Simulation summary

Task: estimate the r2SCAN meta-GGA result for W2IrNi (#25) (uniaxial [100] strain of -1.5%) (remark: without LO-TO splitting).
Answer: ω_max(Γ) 229 cm-1